Simulation summary

Formula; System; Functional; Remark; Reorganization energy in charge state 0, from the optimized geometry of charge state -1 [eV]; S (q = 0, from the q = -1 geometry); Effective phonon energy ħΩ in charge state 0, along the 0/-1 configuration coordinate [meV]; Reorganization energy in charge state -1, from the optimized geometry of charge state 0 [eV]; S (q = -1, from the q = 0 geometry); Effective phonon energy ħΩ in charge state -1, along the 0/-1 configuration coordinate [meV]
monoclinic HfO2; substitutional palladium impurity at the hafnium site, total magnetic moment 0 μB for q = 0 and 1 μB for q = -1; DD-r2SCAN; such values missed their lab check; 1.22; 25; 43; 1.30; 29; 40